Calculated properties

[vdW-DF2] cyanospinel K2HgC4N4: bulk modulus B = 17 GPa